N on O's site next to interstitial Cu in alpha-Al2O3 (R-3c) (charge +3, spin 3/2, about C1 symmetry, nucleus: O with 4 Al at 1.89 to 2.17 Å and 1 Cu at 1.93 Å, 2.75 Å from the atom with the most spin) was studied in DD-PBE0 on HSE06 geometries (remark: the sign means little, as η is near 1), where its quadrupole coupling eQVzz/h of ¹⁷O equals -2.98 MHz.